{"compound": "KInSb3P", "space_group": "Pnma", "system": "temperature: 300, doping: 19", "method": "DFT-r2SCAN", "Fermi surface complexity factor at an electron concentration of 10¹⁹ cm⁻³ and 300 K": 4.7, "best-to-worst-axis S²σ ratio at 300 K, at the electron concentration that maximises the best-axis S²σ": 10.3, "complexity factor at 300 K under 10¹⁹ cm⁻³ hole doping": 2.3, "ratio of the maximum p-type power factor along the best axis to the worst-axis power factor at the same carrier concentration and 300 K": 173.9}